ordered Cd$_{0.75}$Zn$_{0.25}$S (I$\bar{4}$2m) by HSE06 => formation enthalpy -0.8 eV/atom
BiFePd$_6$ (Fm$\bar{3}$m) by r2SCAN => formation enthalpy -0.2 eV/atom
FeGa$_7$In$_8$Sb$_{16}$ (I$\bar{4}$2m) by r2SCAN+rVV10 => formation enthalpy -0.1 eV/atom
K$_2$MnP$_2$ (Ibam) by r2SCAN => formation enthalpy -0.5 eV/atom
FeTeTi (F$\bar{4}$3m) by r2SCAN => formation enthalpy -0.4 eV/atom
C$_2$N$_2$S (Cmce) by r2SCAN+rVV10 => formation enthalpy 0.7 eV/atom
orthorhombic SrSnO3 (Pnma) by r2SCAN+rVV10 => formation enthalpy -2.6 eV/atom
SrLa2O4 (Fd-3m) by r2SCAN+rVV10 => formation enthalpy -3.4 eV/atom
HfN$_2$Zn (P3m1) by r2SCANh => formation enthalpy -1.2 eV/atom
C$_3$Hf$_4$Pb (P6$_3$/mmc) by r2SCAN => formation enthalpy -0.9 eV/atom
delafossite LuAgO2 (R-3m) by HSE06 => formation enthalpy -2.3 eV/atom
InMg$_2$Pt$_3$ (P4/mmm) by r2SCAN+rVV10 => formation enthalpy -0.7 eV/atom
As$_{32}$Be$_{16}$Ge$_8$NbSn$_7$ (P$\bar{4}$) by r2SCAN => formation enthalpy -0.2 eV/atom
Ge$_3$SbTe$_5$Tl (Cm) by HSE06 => formation enthalpy -0.1 eV/atom
In$_2$K$_3$Te$_4$ (P1) by r2SCAN+rVV10 => formation enthalpy -0.9 eV/atom
Al$_6$Fe$_5$Mn (C2/m) by r2SCAN => formation enthalpy -0.2 eV/atom